First-principles data

We ran r²SCAN on CrIr2Ag in P4/mmm and found that its maximum local magnetic moment is 2.85 Bohr magnetons, its magnetisation μ_0M is 0.17 T, its abs(P(E_F)) is 16 % and its min(E_non-FM) − E_FM is -119 meV per magnetic atom.

When PtSiO4 in Cmcm is calculated with r²SCAN, the calculated band gap is 0.51 eV.

When ScMo3O6 in Ia-3 is calculated with r²SCAN+U, the magnetization allowing for noncollinear spins is 0.00 T and the ΔE = E(FM) − E(lowest order, noncollinear included) is 48 meV per magnetic atom.

We ran r²SCAN+rVV10 on NbSn2Bi in C2/m and found that its ΔH_f is -0.05 eV per atom.

We ran r²SCAN on FeGaGe2 in Cmmm and found that its magnetization M is 0.00 Bohr magnetons per atom.

We ran r²SCAN on the (110) facet of NbSe4 in P4/mcc and found that its E_vac − E_F is 4.20 eV.

When GaSn3Sb in C2/m is calculated with r²SCAN+rVV10, the ΔH_f is -0.04 eV per atom.

When Y3S5 in P21/m is calculated with r²SCAN+rVV10, the magnetization M is 0.00 Bohr magnetons per atom.